DFT results

crystal  system  theory  remark  result
bare W(110)  ordered monolayer of the carboxylic acid C12H22O2 (R-COOH → RCOO* + ½ H2, R = undec-10-enyl), 4.72 molecules per nm², 1 per cell  optB88-vdW on rev-vdW-DF2 geometries  this kind of calculation missed its lab check; such changes were mostly too negative; noisy by about 0.05 eV; a carboxylate has bent over, and binds through its carbon too  work function change upon coating -0.73 eV
the aqueous cleavage of the Si-O bond of Si(OH)2-O in the ring Si(OH)2O(SiH2O)3 (a cluster model of SiO2) by HF with HCl  3 further explicit waters, etchant at 1 mol/L, its parts already together, associative path  LC-ωPBE-D3(BJ)/SMD//B3LYP-D4  this method missed its lab check; the change with temperature is unreliable  log10 of the pseudo-first-order Eyring rate constant per bond in s⁻¹ at 80 °C and 1 mol/L preassociated etchant 2.6